{"compound": "near-interface N vacancy in SiO₂/Si₃N₄", "system": "6.2 Å into the amorphous Si3N4 from interface 2, at a site bonded to 3 Si", "method": "HISS", "remark": "one site in one model; the glass itself may hold the carrier; not converged with the cell's size; the same calculation in HSE06 missed its lab check", "transition level above valence band of amorphous Si3N4 (-3/-4) [eV]": 5.10}